First-principles data

Al9CuAg2 (space group #147), neutral Cu_Ag, vs. pure elements, 36 atoms/cell by PET-OMat-S (machine-learned potential) → formation energy -0.25 eV
AlMoV4 (space group #123), Zn_Al, substituted fraction x = 1/4 by rMS-RPBEl (remark: doubtful: it includes the strain energy of another functional's geometry) → substitution energy 0.50 eV
RhMnAs (space group #186), (11-20)-oriented surface, 6.0 Å thin film by PBEsol+DMFT → largest lasting moment of a d shell in the paramagnet 3.763 μB, largest instantaneous moment of a d shell 3.891 μB
Ag2Cu (space group C2/m), Pd substituting for Ag (site 3 of 3), 1 in 24 by HSE06 → density of states within about 0.4 eV of the Fermi level 0.251 states/eV per atom
Hf4In2ScN7 (space group #12), Pb_In, substituted fraction x = 1/4 by HSE06 → substitution energy 1.78 eV
GaNaBr4 (space group #62), Te_Br (site 1 of 3), substituted fraction x = 1/16 by B3LYP → calculated widest gap near the Fermi level 1.849 eV, calculated gap between filled and empty levels 1.681 eV, net spin moment of the cell 1 μB, largest spin moment on one atom 0.618 μB
ZrSi2 (space group #15), Pb_Si (next to 4 Si and 4 Zr), substituted fraction x = 1/20 by PBEsol → substitution energy 1.64 eV
CrNb2Ti8Sb5 (space group #5), Bi_Sb (next to 2 Nb and 8 Ti), substituted fraction x = 1/10 by HSE12 → density of states within about 0.4 eV of the Fermi level 0.478 states/eV per atom
VNbO4 (space group Pbcn), Mg substituting for V, 1 in 8 by r2SCAN → density of states within about 0.4 eV of the Fermi level 0.190 states/eV per atom, spin polarisation near the Fermi level 98.55 %, net spin moment of the cell 13 μB, largest spin moment on one atom 1.521 μB
Al2Cu8NiRu (space group #156), neutral V_Al (next to 8 Cu), 36-atom supercell by optPBE-vdW → density of states within about 0.4 eV of the Fermi level 0.597 states/eV per atom
Ru4VSc3 (space group #123), Nb_Sc (14-fold site), substituted fraction x = 1/12 by r2SCAN+SOC → density of states within about 0.4 eV of the Fermi level 0.475 states/eV per atom
PdAg2 (space group Pnma), (001) surface, 13.6 Å film by HSE06 (remark: doubtful) → work function 4.47 eV
Ta8Ru (space group I4/mmm), (110) surface, 6.9 Å film by BEEF-vdW → work function 5.03 eV
SnSi5 (space group #1) by HSE06 → calculated widest gap near the Fermi level 0.697 eV, calculated gap between filled and empty levels 0.697 eV
V2NiCu (space group P4/mmm), (110) surface, 8.8 Å film by LDA → work function 4.51 eV
AlZn2Ba2 (space group #12), Li_Zn (9-fold site), substituted fraction x = 1/12 by BEEF-vdW → density of states within about 0.4 eV of the Fermi level 0.791 states/eV per atom